DFT results

With RPBE, we obtain for the (100) surface of Gd3InO in Pm-3m an adsorption energy of N by RPBE of -2.55 eV.
Calculations on GaTi₄C₂ in Cmcm, no. 63 with RPBE yield an adsorption energy of N by RPBE of -2.05 eV.
Calculations on the (0001) facet of PtMg₃ in P6₃cm, no. 185 with RPBE yield an adsorption energy of N by RPBE of 0.18 eV.
With RPBE, we obtain for the (130) facet of AlHf₃N in Cmcm, no. 63 an adsorption energy of N by RPBE of -2.45 eV.